At the HSE06+D3(BJ) level, InSbTeSSe [Pm] (remark: doubtful: the cell and its end members may not have kept one structure) shows an enthalpy of mixing ΔH_mix from the P21/m end members InSbS2Se and InSbTe2Se of 64.65 meV atom⁻¹.